Within DFT (r2SCAN), Ba2MgAg6Ga in R-3m is found to have an electrons per atom (filled shells, Ga 4p) of 3.0 and a band centre from the Fermi level (filled shells, Ga 4p) of -2.48 eV. Within DFT (r2SCAN), NiMo2 in I4/mmm is found to have an electrons per atom (filled shells, Mo 4d) of 5.2, a band centre from the Fermi level (filled shells, Mo 4d) of -3.01 eV, an electrons per atom (filled shells, Ni 3d) of 8.8 and a band centre from the Fermi level (filled shells, Ni 3d) of -2.39 eV. Within DFT (r2SCAN), Cs3B13H16 in P23 is found to have an electrons per atom (filled shells, Cs 5p) of 6.0, a band centre from the valence band top (filled shells, Cs 5p) of -6.57 eV, an electrons per atom (filled shells, B 2p) of 2.5, a band centre from the valence band top (filled shells, B 2p) of -1.88 eV, an electrons per atom (filled shells, H 1s) of 1.0 and a band centre from the valence band top (filled shells, H 1s) of -2.23 eV. Within DFT (r2SCAN), Ni3Ca2Si5 in Ibam is found to have an electrons per atom (filled shells, Ni 3d) of 8.9, a band centre from the Fermi level (filled shells, Ni 3d) of -2.45 eV, an electrons per atom (filled shells, Si 3p) of 3.1 and a band centre from the Fermi level (filled shells, Si 3p) of -3.76 eV. Within DFT (r2SCAN), Pd4Sc3Y in P4/mmm is found to have an electrons per atom (filled shells, Y 4d) of 2.1, a band centre from the Fermi level (filled shells, Y 4d) of -2.65 eV, an electrons per atom (filled shells, Sc 3d) of 1.7, a band centre from the Fermi level (filled shells, Sc 3d) of -2.37 eV, an electrons per atom (filled shells, Pd 4d) of 9.3 and a band centre from the Fermi level (filled shells, Pd 4d) of -3.63 eV. Within DFT (r2SCAN), MnPd3In2 in Cmmm is found to have an electrons per atom (filled shells, In 5p) of 2.2 and a band centre from the Fermi level (filled shells, In 5p) of -3.73 eV. Rh4Ge3Sb in Pm was studied in DFT (r2SCAN), where its electrons per atom (filled shells, Sb 5s) equals 1.5, its band centre from the Fermi level (filled shells, Sb 5s) equals -10.16 eV, its electrons per atom (filled shells, Sb 5p) equals 3.1 and its band centre from the Fermi level (filled shells, Sb 5p) equals -4.15 eV. Within r²SCAN+rVV10, AgNa2Br3 in Immm is found to have an electrons per atom (filled shells, Ag 4d) of 9.9, a band centre from the valence band top (filled shells, Ag 4d) of -2.10 eV, an electrons per atom (filled shells, Br 4p) of 5.7 and a band centre from the valence band top (filled shells, Br 4p) of -2.34 eV. Within DFT (r2SCAN), TlPrMo2O8 in P4/nnc is found to have an electrons per atom (filled shells, Tl 6s) of 1.9, a band centre from the valence band top (filled shells, Tl 6s) of -2.39 eV, an electrons per atom (filled shells, Tl 6p) of 0.4, a band centre from the valence band top (filled shells, Tl 6p) of -2.55 eV, an electrons per atom (filled shells, Pr 5d) of 1.1 and a band centre from the valence band top (filled shells, Pr 5d) of -2.98 eV. Within DFT (r2SCAN), Sn4GaMg3Sr2 in P-4m2 is found to have an electrons per atom (filled shells, Ga 4s) of 1.3, a band centre from the Fermi level (filled shells, Ga 4s) of -6.30 eV, an electrons per atom (filled shells, Ga 4p) of 2.2, a band centre from the Fermi level (filled shells, Ga 4p) of -3.68 eV, an electrons per atom (filled shells, Sn 5s) of 1.6 and a band centre from the Fermi level (filled shells, Sn 5s) of -7.46 eV. Within DFT (r2SCAN), ZnRh12V6 in R-3 is found to have an electrons per atom (filled shells, V 3d) of 3.8, a band centre from the Fermi level (filled shells, V 3d) of -2.26 eV, an electrons per atom (filled shells, Rh 4d) of 8.2, a band centre from the Fermi level (filled shells, Rh 4d) of -3.15 eV, an electrons per atom (filled shells, Zn 3d) of 10 and a band centre from the Fermi level (filled shells, Zn 3d) of -7.14 eV. aluminum oxyfluoride (AlOF) in P41212 was studied in DFT (r2SCAN), where its electrons per atom (filled shells, Al 3p) equals 0.6, its band centre from the valence band top (filled shells, Al 3p) equals -4.20 eV, its electrons per atom (filled shells, O 2p) equals 5.2, its band centre from the valence band top (filled shells, O 2p) equals -2.36 eV, its electrons per atom (filled shells, F 2p) equals 5.6 and its band centre from the valence band top (filled shells, F 2p) equals -4.67 eV. Within DFT (r2SCAN), Pd2Rh5Sc3P2 in I4/mmm is found to have an electrons per atom (filled shells, Sc 3d) of 1.8, a band centre from the Fermi level (filled shells, Sc 3d) of -2.41 eV, an electrons per atom (filled shells, Rh 4d) of 8.2, a band centre from the Fermi level (filled shells, Rh 4d) of -2.80 eV, an electrons per atom (filled shells, Pd 4d) of 9.3 and a band centre from the Fermi level (filled shells, Pd 4d) of -2.75 eV. Within DFT (r2SCAN), AlNiSi in Pnma is found to have an electrons per atom (filled shells, Ni 3d) of 8.9, a band centre from the Fermi level (filled shells, Ni 3d) of -2.81 eV, an electrons per atom (filled shells, Al 3p) of 2.2, a band centre from the Fermi level (filled shells, Al 3p) of -4.23 eV, an electrons per atom (filled shells, Si 3p) of 2.9 and a band centre from the Fermi level (filled shells, Si 3p) of -4.04 eV. NiSr in R-3m was studied in r²SCAN+rVV10, where its electrons per atom (filled shells, Ni 3d) equals 9.1 and its band centre from the Fermi level (filled shells, Ni 3d) equals -1.70 eV. NaLi4Cl5 in C2/m was studied in DFT (r2SCAN), where its electrons per atom (filled shells, Cl 3p) equals 5.8 and its band centre from the valence band top (filled shells, Cl 3p) equals -1.15 eV.